crystal & symmetry & functional & average of the 6 shortest interatomic distances from the Pt site [Å] \\
\hline
Pt$_2$Te$_2$SeS & Pm, #6 & r²SCAN & 2.591 \\